Calculated properties

In5Al2N3P4 (space group R3m), on the lattice of In5Al2N3As4 by DFT (r2SCAN) → mean nearest-neighbour (NN) spacing 2.314 Å, average P-site bond length (4 nearest neighbors) 2.464 Å
rock-salt GeS (space group Fm-3m) by r2SCAN+rVV10 → enthalpy of formation -0.2 eV/atom [measured: GeS (orthorhombic, Pnma): formation enthalpy -69 kJ/mol]